Computed values

[r2SCAN meta-GGA] amorphous 1:4:1 indium-gallium-zinc oxide, O atom (neighbours Ga at 1.92 Å (which has 4 O), Zn at 1.95 Å (4 O), Ga at 2.00 Å (5 O), Ga at 2.01 Å (4 O); 2.87 Å from the defect) at an O vacancy (charge 0; the missing O was bonded to 2 Ga; nearest metals Ga at 1.7 Å, Ga at 1.7 Å, Zn at 2.7 Å, Ga at 2.9 Å and Zn at 3.1 Å) (remark: such values missed their lab check; a learned potential made the glass): C_Q (e²qQ/h) of ¹⁷O = -2.02 MHz, EFG asymmetry parameter η = 0.24
[r2SCAN meta-GGA] amorphous 1:3:6 indium-gallium-zinc oxide, O atom (bonded to 1 In, 1 Ga and 2 Zn; 2.63 Å from the defect) at interstitial H (charge +1; as a hydroxyl; nearest metals Zn at 2.3 Å, Zn at 2.4 Å, Zn at 2.5 Å, Ga at 2.8 Å and Zn at 2.8 Å) (remark: such values missed their lab check; a learned potential made the glass): C_Q (e²qQ/h) of ¹⁷O = 4.98 MHz, EFG asymmetry parameter η = 0.82
[r2SCAN meta-GGA] amorphous gallium zinc oxide with an atomic Ga:Zn ratio of 5:1, O atom (bonded to 1 Ga and 2 Zn; 2.65 Å from the defect) at interstitial H (charge -1; as H on metal; nearest metals Zn at 1.6 Å, Ga at 1.7 Å, Ga at 3.0 Å, Ga at 3.1 Å and Ga at 3.6 Å) (remark: such values missed their lab check; a learned potential made the glass; usually not the lowest form at this charge; the sign means little, as η is near 1): C_Q (e²qQ/h) of ¹⁷O = 5.30 MHz, EFG asymmetry parameter η = 0.92
[r2SCAN with semicore states] amorphous indium gallium oxide with an atomic In:Ga ratio of 1:5, O atom (bonded to 1 In and 2 Ga at 1.84 to 2.17 Å), quenched structure 3, no defects (remark: such values missed their lab check; a learned potential made the glass): C_Q (e²qQ/h) of ¹⁷O = 5.55 MHz
[r2SCAN meta-GGA] amorphous In-Ga oxide (In:Ga = 2:1), O atom (bonded to 2 In and 1 Ga; 2.84 Å from the defect) at interstitial H (charge -1; as a hydroxyl; nearest metals Ga at 2.5 Å, In at 2.6 Å, In at 2.7 Å, Ga at 2.8 Å and In at 3.5 Å) (remark: such values missed their lab check; a learned potential made the glass; it may ionize in a larger cell; metals trap two of the electrons, and in HSE06 such forms are almost never as stable as charge +1): C_Q (e²qQ/h) of ¹⁷O = 5.00 MHz, EFG asymmetry parameter η = 0.75
[LAK on r2SCAN geometries] amorphous 3:2:1 indium-gallium-zinc oxide, O atom (bonded to 3 Ga; 3.37 Å from the defect) at interstitial H (charge +1; as a hydroxyl; nearest metals Ga at 2.3 Å, Zn at 2.5 Å, Ga at 2.7 Å, In at 2.7 Å and Ga at 3.0 Å) (remark: such values missed their lab check; a learned potential made the glass): C_Q (e²qQ/h) of ¹⁷O = 5.51 MHz
[r2SCAN meta-GGA] amorphous indium zinc oxide with an atomic In:Zn ratio of 5:1, O atom (bonded to 2 In and 2 Zn; 3.95 Å from the defect) at interstitial H (charge +1; as a hydroxyl; nearest metals In at 2.6 Å, In at 2.6 Å, In at 2.6 Å, In at 2.8 Å and Zn at 2.8 Å) (remark: such values missed their lab check; a learned potential made the glass; includes a lasting rearrangement of the glass; the sign means little, as η is near 1): C_Q (e²qQ/h) of ¹⁷O = 2.50 MHz, EFG asymmetry parameter η = 0.93
[r2SCAN with semicore states] amorphous gallium zinc oxide with an atomic Ga:Zn ratio of 1:1, O atom (bonded to 3 Ga at 1.87 to 1.92 Å), quenched structure 3, no defects (remark: such values missed their lab check; a learned potential made the glass): C_Q (e²qQ/h) of ¹⁷O = 5.97 MHz
[r2SCAN meta-GGA] amorphous gallium zinc oxide with an atomic Ga:Zn ratio of 2:1, O atom (bonded to 3 Ga; 2.48 Å from the defect) at interstitial H (charge -1; as H on metal; nearest metals Ga at 1.6 Å, Zn at 2.1 Å, Ga at 2.3 Å, Ga at 2.9 Å and Ga at 3.1 Å) (remark: such values missed their lab check; a learned potential made the glass; usually not the lowest form at this charge; includes a lasting rearrangement of the glass): C_Q (e²qQ/h) of ¹⁷O = -4.47 MHz, EFG asymmetry parameter η = 0.80
[HSE06 on r2SCAN geometries] amorphous In-Ga oxide (In:Ga = 1:2), O atom (bonded to 3 Ga; 3.41 Å from the defect) at interstitial H (charge +1; as a hydroxyl; nearest metals Ga at 2.4 Å, In at 2.6 Å, Ga at 3.1 Å, Ga at 3.2 Å and In at 3.2 Å) (remark: such values missed their lab check; a learned potential made the glass; includes a lasting rearrangement of the glass): C_Q (e²qQ/h) of ¹⁷O = 5.23 MHz
[r2SCAN meta-GGA] amorphous In-Ga-Zn oxide (In:Ga:Zn = 2:3:1), O atom (bonded to 2 In, 1 Ga and 1 Zn; to 1 In, 2 Ga and 1 Zn without the defect; 3.51 Å from the defect) at interstitial H (charge +1; as a hydroxyl; nearest metals Ga at 2.5 Å, In at 2.6 Å, Zn at 2.7 Å, In at 2.8 Å and Ga at 2.8 Å) (remark: such values missed their lab check; a learned potential made the glass): C_Q (e²qQ/h) of ¹⁷O = -3.09 MHz, EFG asymmetry parameter η = 0.75
[r2SCAN meta-GGA] amorphous gallium zinc oxide with an atomic Ga:Zn ratio of 1:2, O atom (bonded to 1 Ga and 3 Zn; 2.88 Å from the defect) at interstitial H (charge -1; as a hydroxyl; nearest metals Ga at 2.3 Å, Zn at 2.4 Å, Zn at 2.6 Å, Zn at 2.7 Å and Zn at 3.0 Å) (remark: such values missed their lab check; a learned potential made the glass; metals trap two of the electrons, and in HSE06 such forms are almost never as stable as charge +1; includes a lasting rearrangement of the glass): C_Q (e²qQ/h) of ¹⁷O = -2.95 MHz, EFG asymmetry parameter η = 0.04